Computed values

P2SrZn2 in I4/mmm by HSE06 => lattice constant a 3.946 Å, lattice constant c 13.00 Å, density 4.599 g/cm³, mean distance to the nearest neighbour 2.639 Å, shortest distance between two atoms 2.474 Å
Cu3ScY2 in P4/mmm by r2SCAN => lattice constant a 3.394 Å, lattice constant c 10.14 Å
AlRu2Sc8 in Cm, substitutional Zr on the Sc site (Zr_Sc) (5-fold site), 1 in every 24 substituted by r2SCAN => lattice constant a 8.053 Å, lattice constant b 14.73 Å, lattice constant c 4.848 Å, mean distance from the doped site to its 5 nearest neighbours 3.019 Å, change in volume per atom -0.007 %
NiPt3Si4Zr2 in P-4m2 by r2SCAN => lattice constant a 3.835 Å, lattice constant c 10.59 Å
L12 Cu3Pd in Pm-3m, substitutional Ru on the Pd site (Ru_Pd), 1 in every 8 substituted by r2SCAN => lattice constant a 3.670 Å, mean distance from the doped site to its 12 nearest neighbours 2.578 Å, change in volume per atom -0.168 %
Cs2PtP2 in C2/c by PBEsol => lattice constant a 6.701 Å, lattice constant b 14.81 Å, lattice constant c 6.203 Å
2H-Se2Ta, substitutional Zr on the Ta site (Zr_Ta), 1 in every 8 substituted by rVV10 => lattice constant a 3.522 Å, lattice constant c 13.07 Å, mean distance from the doped site to its 6 nearest neighbours 2.704 Å, change in volume per atom 1.532 %
Hg3Mg2Te7Zn2 in Cm by r2SCAN => lattice constant a 19.71 Å, lattice constant b 4.532 Å, lattice constant c 11.10 Å, β of the conventional cell 111.7 °